According to r2SCAN meta-GGA, bcc W(110) with one adsorbed F atom per cell (114 Å² surface cell) has an average interfacial W-F bond length (added atoms to substrate) of 1.88 angstrom.